Calculated properties

We ran r2SCAN on cubic In4GeS4 in #205 and found that its minimum In–S interatomic distance is 2.49 Å and its minimum In–Ge interatomic distance is 2.62 Å.

We ran r2SCAN on La11V4O26 in P-1 and found that its minimum V–O interatomic distance is 1.69 Å and its minimum La–O interatomic distance is 2.29 Å.

We ran r2SCAN on Zr2Nb2C3 in C2/m and found that its minimum Nb–C interatomic distance is 2.17 Å and its minimum Zr–C interatomic distance is 2.29 Å.

We ran r2SCAN on lautite (CuAsS) and found that its minimum As–S interatomic distance is 2.27 Å and its minimum Cu–S interatomic distance is 2.27 Å.

When rhombohedral ThRb8O6 in #148 is calculated with r2SCAN+rVV10, the minimum Th–O interatomic distance is 2.40 Å and the minimum Rb–O interatomic distance is 2.64 Å.

When trigonal WTi2O6 in #162 is calculated with r2SCAN, the minimum W–O interatomic distance is 1.98 Å and the minimum Ti–O interatomic distance is 1.99 Å.

We ran r2SCAN+rVV10 on rhombohedral AlSr in #166 and found that its smallest aluminum–aluminum separation d_min is 2.60 Å and its minimum Sr–Al interatomic distance is 3.44 Å.

When monoclinic LiXe3F12As in #4 is calculated with r2SCAN+rVV10, the minimum As–F interatomic distance is 1.73 Å, the minimum Li–F interatomic distance is 1.93 Å and the minimum Xe–F interatomic distance is 1.98 Å.

We ran r2SCAN on CeRh2P2 in P4/nmm and found that its minimum Rh–P interatomic distance is 2.34 Å and its minimum Ce–P interatomic distance is 3.10 Å.

When rutile molybdenum dioxide is calculated with r2SCAN+U, the minimum Mo–O interatomic distance is 2.00 Å.

We ran r2SCAN+rVV10 on CuTeSe in Pnma and found that its minimum Cu–Se interatomic distance is 2.48 Å and its minimum Te–Se interatomic distance is 2.61 Å.

We ran r2SCAN+rVV10 on Zr5Se8 in Cm and found that its minimum Zr–Se interatomic distance is 2.57 Å.

When monoclinic NiGdO2 in #12 is calculated with r2SCAN+U, the minimum Ni–O interatomic distance is 1.81 Å and the minimum Gd–O interatomic distance is 2.32 Å.

We ran r2SCAN on monoclinic TaMg2N3 in #12 and found that its minimum Ta–N interatomic distance is 2.09 Å and its minimum Mg–N interatomic distance is 2.16 Å.

When orthorhombic Ti2Sr2O5 in #74 is calculated with r2SCAN, the minimum Ti–O interatomic distance is 1.90 Å and the minimum Sr–O interatomic distance is 2.60 Å.

We ran r2SCAN+rVV10 on SnSO4 in Pnma and found that its minimum S–O interatomic distance is 1.46 Å and its minimum Sn–O interatomic distance is 2.24 Å.